Simulation summary

When Cu₂LaS₄Y [P3̄m1] (+1.5% biaxial strain in the (11-20) plane, other dimensions held) is calculated with optB88-vdW, the energy relative to the unstrained structure is 5.969 meV atom⁻¹ and the mean in-plane stress (negative in compression) is 2.201 GPa.